BaAgGa3 [I4mm] / MS1 / formation energy: -0.42 eV per atom
K2FeGeTe4 [I-42m], uniaxially strained by -1% along [001] / r2SCAN / lowest optical phonon at the zone centre (negative if imaginary): -316.2 cm⁻¹
Sr2HfSnO6 [C2/m], in the Sr2TiSnO6 lattice / r2SCAN+D3(BJ)-ATM / static dielectric constant: 16.4
PbInN [P4/nmm] / HSE06 / density of states within about 0.2 eV of the Fermi level: 0.213 states/eV per atom
Mg4PdAl [I422] / HSE06 (remark: without LO-TO splitting) / highest zone-center phonon: 324 cm⁻¹
bcc sulfur hexafluoride [Im-3m], P = 4 GPa / HSE06+D3 / lowest optical phonon at the zone centre (negative if imaginary): -73.85 cm⁻¹
Pb3MgGeTe5 [R3m] / PBEsol (remark: doubtful) / electron effective mass: 0.15 electron masses
Rb3PTe4 [I-43m] / r2SCAN / lowest optical phonon at the zone centre (negative if imaginary): 30.47 cm⁻¹
Sc3FeO [Pm-3m], -1.5% (111) biaxial strain / SOGGA11 / magnetic moment: 0.23 μB per atom
VSe [P63/mmc], -2.4% biaxial strain in the (0001) plane, other dimensions held / PBEsol (remark: not the ground state) / density of states within about 0.2 eV of the Fermi level: 1.139 states/eV per atom / mean Fermi velocity: 2.265 10⁵ m/s / spin polarisation near the Fermi level: 37.63 % / largest spin moment on one atom: 1.524 μB / energy relative to the unstrained cell: 9.072 meV/atom / mean in-plane stress, positive in tension: -3.670 GPa
La4Pt2Cu5Ag [Fmm2] / PBEsol (remark: doubtful: the cell and its end members may not have kept one structure) / energy of mixing from La2PtCu3 and La2PtAg3 in the Pmm2 structure: 2.742 meV/atom
Zr2TiHfN4 [I4/mmm] / SevenNet-0 (machine-learned potential) (remark: without LO-TO splitting) / highest zone-center phonon: 457 cm⁻¹
ZnY2ScN [P4/mmm] / PET-OMAD-S (machine-learned potential) / volume: 19.4 Å³ per atom
Ge5HfN8 [R-3m] / r2SCAN (remark: doubtful: two programs disagree under PBEsol) / formation energy: -0.24 eV per atom
rhenium ditelluride [P63/mmc] / rVV10 / lowest optical phonon at the zone centre (negative if imaginary): 20.68 cm⁻¹
Ta2Si3C4Ge [I-4m2], -3% biaxial strain in the (110) plane / MS-PBEl (remark: doubtful) / energy relative to the unstrained cell: 18.23 meV/atom